LaNaPbTe3 [Imm2, #44], temperature: 600, bands: hse06, carriers: holes, doping: 19 by strained cells' levels (r2SCAN, without spin-orbit coupling) => holes' deformation potential 1.0 eV
CsPbSb [P63mc, #186], temperature: 600, bands: hse06, carriers: holes, doping: 19 by strained cells' levels (r2SCAN, without spin-orbit coupling) => holes' deformation potential 0.5 eV
ScSeS [P-1] by strained cells' levels (r2SCAN, without spin-orbit coupling) => holes' deformation potential 2.7 eV
As2Te2Se [R-3m], temperature: 600, bands: hse06, carriers: holes, doping: 19 by strained cells' levels (r2SCAN, without spin-orbit coupling) => holes' deformation potential 3.0 eV
AgP2 [P21/c, #14], temperature: 600, bands: hse06, carriers: holes, doping: 19 by strained cells' levels (r2SCAN, without spin-orbit coupling) => holes' deformation potential 2.0 eV
As4Th3 [I-43d, #220], temperature: 600, bands: hse06, carriers: holes, doping: 19 by strained cells' levels (r2SCAN, without spin-orbit coupling) => holes' deformation potential 2.9 eV
CaSb2Te4 [R-3m, #166], temperature: 600, bands: hse06, carriers: holes, doping: 19 by strained cells' levels (r2SCAN, without spin-orbit coupling) => holes' deformation potential 4.8 eV
As4Mg [P41212, #92], temperature: 300, bands: hse06, carriers: holes, doping: 19 by strained cells' levels (r2SCAN, without spin-orbit coupling) => holes' deformation potential 0.6 eV